Calculated properties

| formula | space group | case | functional | calculated band-gap energy [eV] |
|---|---|---|---|---|
| tetragonal HgMnTe₂ | P4̄m2 | (001) plane strained biaxially by +1.5%, remaining dimensions unchanged | DFT (LDA) | 0.44 |
| cubic LuCu₂In | Fm3̄m | at the lattice parameters of LuAu₂In | revTPSS | 0.00 |
| CrFeNi2 | Pmmm | +1.6% biaxial strain in the (001) plane | DFT-PBE | 0.00 |
| KLiTa2O6 | R3 | at 3 GPa | HSE06@PBE | 4.82 |